Calculated properties

PdFeTe2 [P-3m1] by LDA => net magnetic moment 0.64 μB/atom
alpha-Sr$_{2}$VO$_{4}$ by r2SCAN+rVV10 (remark: doubtful: it includes the strain energy of another functional's geometry) => formation energy -3.12 eV/atom
SrNi2F6 [P-31m], (11-20) surface, 10.4 Å film by r2SCAN+rVV10 => net magnetic moment 0.44 μB/atom
SrPtAl2 [R-3m], neutral Sr vacancy, 32-atom cell, from the pure elements by SevenNet-0 (machine-learned potential) => formation energy 1.88 eV
L12 zirconium trialuminide [Pm$\bar{3}$m, #221], (111) face, 7.1-Å-thick slab by HSE06 (remark: doubtful: it includes the strain energy of another functional's geometry) => surface energy 1.18 J/m2
ruthenium niobium oxide RuNbO$_{4}$ [I4$_{1}$md, #109], (110) face, 9.6-Å-thick slab by HSE06 => net magnetic moment 0.17 μB/atom
cesium rhodium oxide Cs$_{4}$RhO$_{4}$ [I4/m, #87] by MACE-MPA-0 (machine-learned potential) (remark: not the ground state) => formation energy -1.20 eV/atom
Zr-V-Co-Cu compound Zr$_{2}$VCo$_{2}$Cu [C2/m, #12] by HSE06 => bulk modulus 168 GPa